GeC₇ (P-43m); PET-OMat-S (machine-learned potential); mixing energy relative to Ge and C in the Fd-3m structure 690.0 meV per atom